Computed values

Q: What does PBEsol on rescaled r2SCAN geometries give for the complex of an interstitial O atom and a substitutional P_Ru defect in ruthenium metal (Ru) (P6<sub>3</sub>/mmc) (96-site supercell, 1.67 Å apart, sharing no host neighbours, O beside 4 Ru) (remark: not checked against measurements)?
A: The binding energy of the complex (positive if association is favoured) is 1.345 eV.

Q: What does RPBE on rescaled r2SCAN geometries give for the Si-O complex (substitutional Si and off-center substitutional O on two Ir sites) in iridium (Ir) (Fm-3m) (108-site supercell, 1.70 Å apart, on lattice sites 2.72 Å apart, sharing no host neighbours, O beside 2 Ir) (remark: the same calculation in r2SCAN missed its lab check on indium's pairs in Cu and Ag; may include binding to the vacancy beside O; the interaction reaches far, so further shells and periodic images may matter)?
A: The binding energy of the complex (positive if association is favoured) is 1.248 eV.

Task: estimate the PBEsol on rescaled r2SCAN geometries result for a pair of N atoms occupying interstitial sites in cobalt (Co) (Fm-3m) (108-site supercell) (remark: not checked against measurements).
Answer: binding energy (most stable structure identified, positive for attraction and negative for repulsion) -0.048 eV

Q: What does r2SCAN+rVV10 give for one Ta atom on free-standing pristine monolayer 1H-WSe<sub>2</sub>, at 2% biaxial tension (remark: this method missed its lab check)?
A: The E<sub>bind</sub> at the most favourable binding site, free-atom reference, positive when bound is 4.83 eV and the energy at the most stable site relative to bulk Ta is 3.47 eV.

Task: estimate the HSE06-D3(BJ) on r2SCAN+rVV10 geometries result for one Se atom on free-standing monolayer h-BN, 21.8° tilt grain boundary (pentagons and heptagons, B–B bonds) (the relaxed defect's two sides differ, and one is called the upper) (remark: barely checked against measurements).
Answer: E<sub>ads</sub> at the preferred site (vs. isolated atom, > 0 if bound) 2.45 eV and deepest-site energy with respect to the adsorbed atom on the undefected layer -1.97 eV

Q: What does RPBE on r2SCAN+rVV10 geometries give for one Y atom on free-standing monolayer 1H-MoSe2 with two neighbouring empty Se columns (remark: the same calculation in r2SCAN+rVV10 missed its lab check)?
A: The E<sub>bind</sub> at the most favourable binding site, free-atom reference, positive when bound is 5.09 eV and the energy change from an adatom on the pristine sheet to the most stable site is -3.69 eV.

Task: estimate the r2SCAN+rVV10 result for single Zr atom on freestanding 1H-phase MoSe<sub>2</sub> monolayer with both Se atoms removed from each of two neighbouring columns (remark: this method missed its lab check; at its deepest site the atom has taken the place of one Mo, which it pushed off).
Answer: E<sub>bind</sub> at the most favourable binding site, free-atom reference, positive when bound 6.75 eV, energy at the most stable site relative to bulk Zr -0.79 eV and energy change from an adatom on the pristine sheet to the most stable site -4.37 eV

Task: estimate the RPBE-D3(0) on r2SCAN+rVV10 geometries result for one Si atom on free-standing graphene with a divacancy rebuilt as three pentagons and three heptagons (remark: barely checked against measurements).
Answer: E<sub>ads</sub> at the preferred site (vs. isolated atom, > 0 if bound) 2.74 eV and deepest-site energy with respect to the adsorbed atom on the undefected layer -2.31 eV

Task: estimate the RPBE on r2SCAN+rVV10 geometries result for single Ru atom on freestanding pristine monolayer 1T-PtS<sub>2</sub> (remark: the same calculation in r2SCAN+rVV10 missed its lab check; may not be converged; at its deepest site the atom has taken the place of one Pt, which it pushed off).
Answer: E<sub>bind</sub> at the most favourable binding site, free-atom reference, positive when bound 3.60 eV

Task: estimate the r²SCAN result for the Pt-O complex (substitutional Pt and off-center substitutional O on two Ni sites) in nickel monosilicide (NiSi) (Pnma) (MnP type structure, 96-site supercell, 2.84 Å apart, on lattice sites 2.65 Å apart, sharing 1 host neighbour, O beside 3 Si) (remark: not checked against measurements; may include binding to the vacancy beside O; the interaction reaches far, so further shells and periodic images may matter).
Answer: binding energy of the complex (positive if association is favoured) 0.099 eV

Task: estimate the rev-vdW-DF2 on r2SCAN+rVV10 geometries result for a single H atom on a pristine freestanding 1H-MoS<sub>2</sub> monolayer (remark: barely checked against measurements).
Answer: E<sub>ads</sub> at the preferred site (vs. isolated atom, > 0 if bound) 0.78 eV and adsorption energy referenced to ½ H<sub>2</sub>, at the deepest site 1.64 eV

Q: What does rev-vdW-DF2 on r2SCAN+rVV10 geometries give for one B atom on a free-standing hexagonal BN monolayer with one N atom and its three nearest neighbours removed and each of the 6 pore-edge atoms saturated by one H (remark: barely checked against measurements; a lower state that displaces an atom of the sheet isn't counted)?
A: The E<sub>ads</sub> at the preferred site (vs. isolated atom, > 0 if bound) is 2.44 eV and the deepest-site energy with respect to the adsorbed atom on the undefected layer is -1.79 eV.

Q: What does HSE06+rVV10 on r2SCAN+rVV10 geometries give for one Sc atom on free-standing pristine monolayer InSe (remark: the same calculation in r2SCAN+rVV10 missed its lab check; a lower state that displaces an atom of the sheet isn't counted)?
A: The E<sub>bind</sub> at the most favourable binding site, free-atom reference, positive when bound is 2.85 eV.

Task: estimate the RPBE on rescaled r2SCAN geometries result for the W_Mo-H_i pair in molybdenum (Mo) (Im-3m) (108-site supercell, 1.84 Å apart, sharing 2 host neighbours, H beside 3 Mo) (remark: not checked against measurements).
Answer: binding energy of the complex (positive if association is favoured) -0.070 eV

Q: What does r2SCAN+rVV10 give for one vanadium atom on an unsupported 1T-ZrS<sub>2</sub> monolayer with two sulfur vacancies, one on each side, at the closest possible distance (remark: this method missed its lab check; includes a lasting relaxation of the sheet; the empty opening is metastable)?
A: The E<sub>bind</sub> at the most favourable binding site, free-atom reference, positive when bound is 3.90 eV, the E<sub>TS</sub> − E<sub>free</sub> atom for penetration through the sheet is -2.72 eV, the energy at the most stable site relative to bulk V is 1.01 eV, the energy of the penetration transition state referenced to bulk V is 2.19 eV, the energy change from an adatom on the pristine sheet to the most stable site is -0.14 eV and the energy at the through-sheet saddle point with respect to an adatom on the defect-free sheet is 1.04 eV.

Task: estimate the rev-vdW-DF2 on r2SCAN+rVV10 geometries result for single Zr atom on freestanding pristine monolayer 1T-PtS<sub>2</sub> (remark: the same calculation in r2SCAN+rVV10 missed its lab check; at its deepest site the atom has taken the place of one Pt, which it pushed off).
Answer: E<sub>bind</sub> at the most favourable binding site, free-atom reference, positive when bound 7.93 eV

Task: estimate the rev-vdW-DF2 on r2SCAN+rVV10 geometries result for Re single atom on defective free-standing 1H-WS<sub>2</sub> monolayer with a four-atom vacancy (1 W + 3 neighbouring S) cut from the upper side (remark: the same calculation in r2SCAN+rVV10 missed its lab check).
Answer: E<sub>bind</sub> at the most favourable binding site, free-atom reference, positive when bound 8.74 eV and energy change from an adatom on the pristine sheet to the most stable site -7.39 eV

Task: estimate the rev-vdW-DF2 on r2SCAN+rVV10 geometries result for one P atom on free-standing monolayer 1H-WS2 with one S vacancy in the upper face (remark: barely checked against measurements).
Answer: E<sub>ads</sub> at the preferred site (vs. isolated atom, > 0 if bound) 4.61 eV and deepest-site energy with respect to the adsorbed atom on the undefected layer -3.86 eV

Task: estimate the r²SCAN result for the F_Ni–O_Ni defect pair, with both F and O off-center, in nickel monoaluminide (NiAl) (Pm-3m) (CsCl type structure, 108-site supercell, 2.35 Å apart, on lattice sites 2.86 Å apart, sharing no host neighbours, F beside 2 Al, O beside 4 Al and 1 Ni) (remark: not checked against measurements; may include binding to the vacancies beside the guests; the interaction reaches far, so further shells and periodic images may matter).
Answer: binding energy of the complex (positive if association is favoured) 1.013 eV

Task: estimate the r²SCAN result for the Ir_Cu-N_i pair in copper (Cu) (Fm-3m) (108-site supercell, 4.07 Å apart, sharing 1 host neighbour, N beside 6 Cu) (remark: not checked against measurements; may not be converged with the k-mesh).
Answer: binding energy of the complex (positive if association is favoured) 0.004 eV

Task: estimate the rev-vdW-DF2 on r2SCAN+rVV10 geometries result for a single B atom on a pristine freestanding 1H-WSe<sub>2</sub> monolayer (remark: barely checked against measurements; a lower site may be missing).
Answer: E<sub>ads</sub> at the preferred site (vs. isolated atom, > 0 if bound) 3.28 eV

Q: What does RPBE on r2SCAN+rVV10 geometries give for one V atom on free-standing monolayer 1T-TiS2 with two S vacancies, one in each face and as close as they can be (remark: the same calculation in r2SCAN+rVV10 missed its lab check; the empty opening is metastable; a lower state that displaces an atom of the sheet isn't counted)?
A: The E<sub>bind</sub> at the most favourable binding site, free-atom reference, positive when bound is 4.14 eV and the energy change from an adatom on the pristine sheet to the most stable site is 0.27 eV.

Q: What does HSE06+rVV10 on r2SCAN+rVV10 geometries give for single Ta atom on freestanding 1H-phase MoSe<sub>2</sub> monolayer with both Se atoms removed from each of two neighbouring columns (remark: the same calculation in r2SCAN+rVV10 missed its lab check; at its deepest site the atom has taken the place of one Mo, which it pushed off)?
A: The E<sub>bind</sub> at the most favourable binding site, free-atom reference, positive when bound is 7.88 eV and the energy change from an adatom on the pristine sheet to the most stable site is -5.48 eV.

Q: What does rev-vdW-DF2 on r2SCAN+rVV10 geometries give for Fe single atom on defective free-standing 1H-MoSe<sub>2</sub> monolayer with a four-atom vacancy (1 Mo + 3 neighbouring Se) cut from the upper side (remark: the same calculation in r2SCAN+rVV10 missed its lab check)?
A: The E<sub>bind</sub> at the most favourable binding site, free-atom reference, positive when bound is 5.26 eV, the E<sub>TS</sub> − E<sub>free</sub> atom for penetration through the sheet is -4.95 eV, the energy change from an adatom on the pristine sheet to the most stable site is -3.40 eV and the energy at the through-sheet saddle point with respect to an adatom on the defect-free sheet is -3.10 eV.